First-principles data

2H-AlN, nearest-neighbor Li_Al–Si_Al pair, charge 0, spin 1/2, about C1 symmetry by r2SCAN on HSE06 geometries → spin population summed over all Al atoms 0.00 electrons, spin population summed over all Li atoms 0.02 electrons, spin population summed over all N atoms 0.98 electrons, spin population summed over all Si atoms 0.00 electrons